Calculated properties

At the HSE06 level, Cd2Pd3Ni3 (P-6m2) (1 + 1 superlattice) shows a net moment of 0.38 μB/atom.